With MACE-MPA-0 (machine-learned potential), we obtain for a neutral P self-interstitial (Pᵢ) in CuZrSiP (space group P4/nmm, #129) (32-atom supercell, referenced to the pure elements) a formation energy of 2.48 eV. With PBEsol+U, we obtain for the (001) titanium orthosilicate surface (space group P2/c, #13) (6.7 Å slab) (remark: doubtful: it includes the strain energy of another functional's geometry) a surface formation energy of 1.30 J/m^2. With PBEsol, we obtain for the (110) rock-salt barium telluride surface (space group Fm3̄m, #225) (14.7 Å slab) a CBM depth below vacuum of 2.71 eV. Measurements on BaTe (cubic, Fm-3m) find an electron affinity of 1.43 eV (298 K). With PBE, we obtain for a neutral Si antisite on the Sn site (Si_{Sn}) in PbSnSi₆ (space group R3m, #160) (32-atom supercell, referenced to the pure elements) a formation energy of -0.34 eV.